First-principles data

Q: What does PBEsol ΔSCF on HSE06 geometries give for an added Cl atom (bonded to 1 Si at 2.01 Å; 4.9 Å into the amorphous SiO2 from the interface) at a Si dangling bond (backed by three O) with added Cl (charge 0; 4.6 Å into the amorphous SiO2 from the interface) in a stack of SiO2 on Si(110) (remark: atoms' shifts narrowly missed their lab check; one small model of the interface)?
A: The Cl 2p3/2 BE (vs. Si VBM, calibrated to one measured peak) is 199.58 eV.